DFT results

- CaRhSi$_3$ [I4mm]: r²SCAN states at the Fermi level 0.37 per eV per atom
- LaRhTl [P-62m]: r²SCAN states at the Fermi level 0.76 per eV per atom
- Ba$_2$Pt$_3$AuBi$_4$ [P$\bar{4}$m2]: r2SCAN+rVV10 states at the Fermi level 0.47 per eV per atom
- LaAu$_2$ZnGe [I$\bar{4}$m2]: r²SCAN states at the Fermi level 0.41 per eV per atom